Within HSE06 hybrid DFT, Cu substituting for Si in hafnon (hafnium orthosilicate) (remark: this method missed its lab check on levels) is found to have an emission width at 300 K (electron capture at charge -1) of 0.74 eV.

H abstraction from the hfac ligand, Ir(hfac)(CO)₂* → Ir(CF₃C(O)CC(CF₃)O)(CO)₂* + H*, on NH-covered Ir(111) (5.6 nm⁻²) (1.61 nm² cell, hfac: hexafluoroacetylacetonate) was studied in r2SCAN+rVV10//rev-vdW-DF2 (remark: the same calculation in rev-vdW-DF2 missed its lab check on clean surfaces' barriers; the layer has a lower arrangement that the search missed; the barrier may be too high, as the path starts above the reactants' lowest state; counts from the reactant's rearranged layer; the top may be too high, as its layer is in a higher form than the reactant's; the search may have missed a lower arrangement of the layer), where its energy of the transition state relative to the gas-phase reactant equals -1.53 eV and its energy of the transition state less that on the clean surface, both relative to the gas equals 1.04 eV.

the reaction N2H4* + Cl* → NH2NH* + HCl* on Ru(0001) precovered with 5.9 Cl per nm² (1.02 nm² cell) was studied in harmonic transition-state theory on optB88-vdW//rev-vdW-DF2 (remark: the same calculation in rev-vdW-DF2 missed its lab check on clean surfaces' barriers), where its log10 of the forward rate constant in s⁻¹ (200 °C, per site at unit coverages) equals -4.8, its log10 of the forward rate constant in s⁻¹ (300 °C, per site at unit coverages) equals -1.7, its log10 of the forward rate constant in s⁻¹ (400 °C, per site at unit coverages) equals 0.5 and its log10 of the backward rate constant in s⁻¹ (300 °C, per site at unit coverages) equals 6.0.

Within r2SCAN with a full core hole, an O atom (neighbours Ga at 1.83 Å (which has 4 O), Ga at 2.01 Å (6 O), In at 2.11 Å (5 O)) in amorphous indium-gallium oxide (1:1 In:Ga) (quenched, defect-free, sample ID 5, 1 eV broadening applied, energy calibrant: measured ZnO peak) (remark: not checked against measurements; a learned potential made the glass) is found to have a peak cross-section of the O K-edge absorption (1st of 5 peaks) of 0.80 Mb, a peak cross-section of the O K-edge absorption (2nd of 5 peaks) of 0.83 Mb, a peak cross-section of the O K-edge absorption (3rd of 5 peaks) of 0.90 Mb, a peak cross-section of the O K-edge absorption (4th of 5 peaks) of 0.72 Mb and a peak cross-section of the O K-edge absorption (5th of 5 peaks) of 0.52 Mb.

An In atom (with a share of the trapped electrons; neighbours O at 2.14, 2.20, 2.22, 2.30 and 2.53 Å; nearest metal In at 2.93 Å; 2.17 Å from the defect) at an O vacancy holding one H (charge -1; as H on metal; the missing O was bonded to 2 In and 2 Zn; nearest metals In at 1.9 Å, Zn at 2.1 Å, Zn at 2.1 Å, In at 2.2 Å and Zn at 3.5 Å) in amorphous indium-zinc oxide (1:2 In:Zn) was studied in r2SCAN meta-GGA (remark: not checked against measurements; a learned potential made the glass; it may ionize in a larger cell; metals trap two of the electrons, and in HSE06 such forms are almost never as stable as charge +1; without the cell's charged background, about 0.2 eV higher per unit of positive charge; with the core hole its sign may differ), where its initial-state In 1s binding-energy shift (relative to its element's mean in the defect-free film) equals -0.11 eV and its initial-state In 1s binding-energy shift (relative to the same atom without the defect) equals 0.08 eV.

Within r2SCAN meta-GGA, an O atom (bonded to 3 In and 1 Ga; 3.09 Å from the defect) at an O vacancy (charge 0; the missing O was bonded to 1 In and 2 Ga; nearest metals Ga at 1.5 Å, In at 2.1 Å, Ga at 2.1 Å, In at 3.0 Å and In at 3.5 Å) in amorphous indium-gallium oxide (2:1 In:Ga) (remark: not checked against measurements; a learned potential made the glass; with the core hole its sign may differ) is found to have an initial-state O 1s binding-energy shift (relative to its element's mean in the defect-free film) of 0.27 eV and an initial-state O 1s binding-energy shift (relative to the same atom without the defect) of -0.05 eV.

An O atom (bonded to 2 Ga and 1 Zn; 3.64 Å from the defect) at interstitial H (charge -1; as a hydroxyl; nearest metals Ga at 2.4 Å, Ga at 2.7 Å, Ga at 2.7 Å, In at 2.7 Å and In at 2.8 Å) in amorphous In-Ga-Zn-O (In:Ga:Zn = 1:3:2) was studied in r2SCAN meta-GGA (remark: such values missed their lab check; a learned potential made the glass; metals trap two of the electrons, and in HSE06 such forms are almost never as stable as charge +1), where its quadrupole coupling C_Q of ¹⁷O equals 4.49 MHz and its field-gradient asymmetry η equals 0.60.

The reaction H(g) + NH2* → NH* + H2(g) (abstraction by a radical) at a surface Si atom on otherwise H-covered 4H-SiC(0001) (a neighbouring Si bears H, 0.98 nm² cell) was studied in HSE06-D3(BJ)//r2SCAN+rVV10 (remark: r2SCAN+rVV10 missed its lab check on barriers), where its activation barrier (from the adsorbed state) equals 0.72 eV, its transition-state energy (relative to the separated reactants) equals 0.69 eV, its reverse barrier (from the adsorbed products) equals 0.27 eV and its overall barrier (largest rise from any state to a later one, desorption included) equals 0.72 eV.

Within PBEsol ΔSCF on r2SCAN+rVV10 geometries, a P atom (bonded to 3 O and C) of intact adsorbed BuPO3H2 on Al₂O₃ (amorphous, 7.2 surface OH per nm²) (adsorbate coverage of 0.45 per nm²) (remark: its lab check passed, but had no case like this; one small patch, and a learned potential made the glass; the surface is metastable, as it has a lower form) is found to have a core-level P 2p3/2 binding energy (from the vacuum level of the adsorbate-free surface, calibrated to one measured line) of 138.89 eV.

An ordered monolayer of the phosphonic acid C10H6F17O3P (R-PO(OH)2 → RPO3H* + ½ H2, R = 1H,1H,2H,2H-perfluorodecyl) on clean cobalt (0001) surface (packing density 3.81 molecules/nm², 2 per supercell) was studied in r2SCAN+rVV10 on rev-vdW-DF2 geometries (remark: not checked against measurements; uncertain by about 0.2 μB), where its change in the ferromagnetic slab's spin moment on coating equals 0.4 μB per molecule.

One impact of a neutral 5 eV H atom on free monolayer of h-BN (incident along the normal, aimed at a point 0.1 Å from the highest B atom, on a line that passes 0.10 Å from B at the top and 1.38 Å from N at the top, slab at 0 K, at the moment of the greatest force on the projectile) was studied in r2SCAN+rVV10 on r2SCAN geometries (remark: not checked against measurements; one trajectory, not a mean), where its potential energy (relative to the slab at rest and the projectile far away) equals 4.77 eV.

A surface N atom (bonded to 4 Ta, and to Si of the adsorbate; 0.2 Å above the adsorbate-free surface's top heavy atom) beside intact adsorbed trisilylamine on bare cubic TaN(100), distorted (coverage 0.65 per nm²) was studied in RPBE ΔSCF on r2SCAN+rVV10 geometries (remark: its lab check passed, but had no case like this; the thin slab distorts; the surface is metastable, as it has a lower form; the slab is probably too thin, so it may be 0.4 eV off; at best metastable, as a reacted form is lower; a bond of the surface opens), where its core-level N 1s binding energy (from the Fermi level, calibrated to one measured line) equals 397.94 eV and its core-level N 1s binding-energy shift (relative to the substrate's own line) equals -0.51 eV.

The band of the O-H stretch of weakly hydrogen-bonded OH bonded to Si (mixed with the O-H stretch of OH bonded to Si; one mode per cell) at the reacting site after the step B-O-H* + HfCl4 → B-O-HfCl3* + HCl (earlier: BCl3 binds at O-H and loses Cl as HCl, then H2O replaces the grafted group's Cl with OH, releasing HCl (twice)) on α-cristobalite SiO₂(101) surface with 4.9 single silanol groups per nm² (cell area 1.6 nm²) was studied in r2SCAN+rVV10 (remark: not checked against measurements; the product may have lower forms), where its infrared intensity (per cell, field normal to the surface) equals 7.5 km/mol.

near-interfacial V_O defect with one H atom added, a-Hf₀.₅Zr₀.₅O₂ on a-SiO₂ (a-Hf₀.₅Zr₀.₅O₂ side of interface 1, d = 1.2 Å) was studied in HSE06 hybrid DFT (remark: one site in one model; a nearby site is lower; a lower state of another sort isn't counted; a lower structure may be missing; the passivant doesn't stay bonded at the defect; includes a wider rearrangement of the stack; not checked against measurements), where its binding energy (positive if bound) relative to a free H atom (Fermi level at the VBM of amorphous Hf0.5Zr0.5O2) equals 5.83 eV and its binding energy (positive if bound) relative to a free H atom (Fermi level at mid-gap of amorphous Hf0.5Zr0.5O2) equals 3.17 eV.

Within ωB97M-V//ωB97X-D3(BJ), gaseous NbPhCl3 (name: trichloro(phenyl)niobium) (remark: not checked against measurements) is found to have an adiabatic ionization energy of 7.20 eV.

Within r2SCAN meta-GGA, interstitial hydrogen in amorphous indium–gallium–tin–zinc oxide, In:Ga:Sn:Zn = 2:1:1:2 (model 3 (145 atoms/cell), Fermi level at E_C, reservoir ½H₂) (remark: a learned potential made the glass; not checked against measurements) is found to have a formation energy at the most stable site (charge +1) of -1.12 eV and a formation energy at the most stable site (charge -1, counting only the hydride at -1) of 0.62 eV.